DFT results

crystal; symmetry; method; result
orthorhombic Ti3SbN; Cmcm; r²SCAN; states at the Fermi level 0.76 per eV per atom
Na3TiCl6; P21/c; r2SCAN+U; "mean Bader basin volume (Na) 9.6 Å³; mean Bader basin volume (Ti) 9.5 Å³; mean Bader basin volume (Cl) 31.9 Å³"